| crystal | symmetry | case | method | remark | theoretical energy gap of the photodiode's absorbing layer [eV] |
|---|---|---|---|---|---|
| YN | F-43m | wavelength: 266, thickness: 1000, diameter: 30, bias: 2, gap: HSE06, bands: semilocal | HSE06, with r2SCAN's spin-orbit correction | - | 3.04 |
| sillenite bismuth silicon oxide | - | wavelength: 248, thickness: 2000, diameter: 50, bias: 3, gap: HSE06, bands: semilocal | HSE06, with r2SCAN's spin-orbit correction | - | 3.31 |
| ordered Mg0.5Zn0.5GeAs2 | I-4, No. 82 | wavelength: 630, thickness: 500, diameter: 5, bias: 0, gap: HSE06, bands: semilocal | HSE06, with r2SCAN's spin-orbit correction | - | 1.09 |
| tetragonal silicon disulfide | I-42d, No. 122 | wavelength: 248, thickness: 2000, diameter: 50, bias: 3, gap: HSE06, bands: semilocal, shift: 0.4 | HSE06, with a shift set by hand | with an input set by hand | 4.68 |
| BaSn2O5 | Pbam | wavelength: 266, thickness: 1000, diameter: 30, bias: 2, gap: HSE06, bands: semilocal, hole mobility: 0.75 | HSE06, with r2SCAN's spin-orbit correction | with an input set by hand | 3.22 |
| zinc-blende GaAs | F-43m | wavelength: 850, thickness: 600, diameter: 5, bias: 1.2, gap: G0W0, bands: hse06 | G0W0 from r2SCAN, with r2SCAN's spin-orbit correction | - | 1.37 |
| orpiment (arsenic(III) sulfide) | - | - | HSE06, with r2SCAN's spin-orbit correction | - | 2.72 |
| lead thorium oxide (PbTh3O8) | P4/nbm, No. 125 | wavelength: 248, thickness: 2000, diameter: 80, bias: 5, gap: HSE06, bands: semilocal | HSE06, with r2SCAN's spin-orbit correction | - | 3.62 |